A (010) film of Pd6AuZn2 (about 11 Å thick ({001} on the underlying tetragonal axes), with Pt for the outermost Pd) was studied in r2SCAN, where its work function Φ equals 5.61 eV.
Within PBEsol, the (100) surface of AgPd2Sr2 (space group P4/mbm) (18.5 Å film) is found to have a work function Φ of 2.56 eV.
Within HSE06, the (101) surface of CaPd4Sn2 (space group I4/mcm) (11.6 Å film) is found to have a work function Φ of 4.07 eV.
Within r2SCAN, the (110) surface of ordered Hf1.5Zr0.5Rh (space group P4/mmm) (6.9 Å film) is found to have a work function Φ of 3.92 eV.
Within HSE06, the (100) surface of CoGeHf (space group Pnma) (6.4 Å film) is found to have a work function Φ of 4.65 eV.
Within BEEF-vdW, a slab model of the (110) surface of NiY2Zn (about 10 Å thick) is found to have a work function Φ of 3.40 eV.
Within MS-PBEl, a sheet of TiF (space group R-3m) (4 layers) is found to have a work function Φ of 3.86 eV.
Within HISS+SOC, a (001) film of ScNbGe (about 7 Å thick (on the ordered crystal's own axes), with La for the outermost Sc) is found to have a work function Φ of 2.71 eV.
The (100) surface of SeTi2 (space group C2/m) (20.6 Å film) was studied in PBEsol, where its work function Φ equals 4.15 eV.
Within PBEsol, the (010) surface of Cr5NiS8 (space group P-1) (10.3 Å film) (remark: not the ground state; doubtful) is found to have a work function Φ of 5.32 eV.
Within HSE06, the (001) surface of Ca4Ir (space group I41/amd) (6.1 Å film) is found to have a work function Φ of 3.01 eV.
Within PBEsol, the (010) surface of Au4Ba3Cu2 (space group C2/m) (4.6 Å film) is found to have a work function Φ of 3.40 eV.